Computed values

With DFT-r2SCAN, we obtain for Sb as a dilute alloying solute in ordered Sn$_{0.25}$Ge$_{0.75}$ (P$\bar{4}$m2) a Sn-site substitutional solution enthalpy of Sb of 0.52 eV, a solution energy of Sb on the Sn site at saturation of 0.56 eV and a change in supercell volume on replacing one tin atom with antimony of 8.1 Å3.